First-principles data

[GGA-PBEsol] Ru [P63/mmc, #194], atomic boron adsorbed on the (0001) surface, unreconstructed, with the A step (close-packed, with a square microfacet), on the vicinal (01-19) surface with terraces 10.5 Å wide on average, between A and B steps in turn, one B per 8.1 Å of step, with B at the step, in an fcc hollow, bonded to 2 Ru of the terrace and 1 Ru of the step's edge (remark: not checked against measurements; on a coarse k-mesh; may be a saddle): relative energy (lowest-energy step site set to zero) = 1.50 eV